Computed values

* a-InGaZnO4 (cooling rate 3 K/ps), Ga atom (neighbours O at 1.82, 1.82 and 1.89 Å; nearest metal In at 2.81 Å; 1.9 Å from the defect) with the most spin in its sphere at an O vacancy holding one H (charge 0; as H on metal; the missing O was bonded to 2 In, 1 Ga and 1 Zn; nearest metals Zn at 1.9 Å, Ga at 1.9 Å, In at 2.0 Å, In at 2.4 Å and Zn at 3.2 Å): r2SCAN meta-GGA (remark: not checked against measurements; a learned potential made the glass; it may ionize in a larger cell; this method's Ga and In couplings were 30 to 70% too small in two measured radicals; the isotropic part lacks core polarization; this form is never the stable one in HSE06) isotropic ⁶⁹Ga hyperfine coupling 1260 MHz, principal ⁶⁹Ga hyperfine value (smallest in size) 1197 MHz, principal ⁶⁹Ga hyperfine value (middle in size) 1200 MHz, principal ⁶⁹Ga hyperfine value (largest in size) 1383 MHz
* Ga2O3 in the amorphous state, Ga atom (neighbours O at 1.84, 1.85, 1.86 and 1.88 Å; nearest metal Ga at 3.10 Å; 4.0 Å from the defect) at an O vacancy (charge +1; the missing O was bonded to 3 Ga; nearest metals Ga at 1.7 Å, Ga at 1.9 Å, Ga at 2.0 Å, Ga at 3.1 Å and Ga at 3.4 Å): r2SCAN meta-GGA (remark: not checked against measurements; a learned potential made the glass; this method's Ga and In couplings were 30 to 70% too small in two measured radicals; the isotropic part lacks core polarization; this form is never the stable one in HSE06) isotropic ⁶⁹Ga hyperfine coupling 127 MHz, principal ⁶⁹Ga hyperfine value (smallest in size) 124 MHz, principal ⁶⁹Ga hyperfine value (middle in size) 124 MHz, principal ⁶⁹Ga hyperfine value (largest in size) 134 MHz